{"formula": "NaLiSc2Te4", "sg": "P3m1, No. 156", "xc": "r2SCAN+rVV10", "density [g/cm³]": 4.61, "energy above competing phases [meV/atom]": 37, "cohesive energy [eV/atom]": 4.01}
{"formula": "HfNbSi2N5", "sg": "R3m, No. 160", "xc": "r²SCAN", "density [g/cm³]": 6.68, "cohesive energy [eV/atom]": 6.44}
{"formula": "Ga2GeTe2", "sg": "P-3m1, No. 164", "xc": "r2SCAN+rVV10", "density [g/cm³]": 5.40, "energy above competing phases [meV/atom]": 3, "cohesive energy [eV/atom]": 3.36}
{"formula": "MoNi4Cu2Pb", "sg": "I-4m2, No. 119", "xc": "r²SCAN", "density [g/cm³]": 9.86, "energy above competing phases [meV/atom]": 73, "cohesive energy [eV/atom]": 4.31, "states at Fermi level [per eV per atom]": 0.60}
{"formula": "Al2Te5", "sg": "C2/m", "xc": "rev-vdW-DF2", "density [g/cm³]": 5.11}
{"formula": "ZnB6N6", "sg": "Cm, No. 8", "xc": "r²SCAN", "density [g/cm³]": 2.41, "energy above competing phases [meV/atom]": 76, "cohesive energy [eV/atom]": 6.38, "states at Fermi level [per eV per atom]": 0.03}
{"formula": "Zr2N2Po", "sg": "P21/c, No. 14", "xc": "r²SCAN", "density [g/cm³]": 7.29, "cohesive energy [eV/atom]": 6.17}
{"formula": "BaCa3Te4O16", "sg": "P2, No. 3", "xc": "r²SCAN", "density [g/cm³]": 4.81, "cohesive energy [eV/atom]": 4.55}
{"formula": "Mn4CoGe3", "sg": "P-31m, No. 162", "xc": "r²SCAN", "density [g/cm³]": 7.45, "energy above competing phases [meV/atom]": 23, "cohesive energy [eV/atom]": 3.84, "states at Fermi level [per eV per atom]": 0.35}
{"formula": "NbOsSi", "sg": "Pnma, No. 62", "xc": "r²SCAN", "density [g/cm³]": 11.55, "energy above competing phases [meV/atom]": -138, "cohesive energy [eV/atom]": 7.04, "states at Fermi level [per eV per atom]": 0.64}
{"formula": "Mg29Ga2Te32", "sg": "P-42m, No. 111", "xc": "r2SCAN+rVV10", "density [g/cm³]": 3.89, "energy above competing phases [meV/atom]": 27}
{"formula": "Ti5Sn4", "sg": "P63/mcm, No. 193", "xc": "r²SCAN", "density [g/cm³]": 6.92, "energy above competing phases [meV/atom]": 18, "cohesive energy [eV/atom]": 4.43, "states at Fermi level [per eV per atom]": 0.47}